When ordered Sr0.5Ca0.5TiO3 (space group I-42m) is calculated with PET-MAD-S 1.6 (machine-learned potential) (remark: doubtful: the cell and its end members may not have kept one structure), the mixing enthalpy with respect to I4/mcm SrTiO3 and I4/mcm CaTiO3 is 7.721 meV/atom.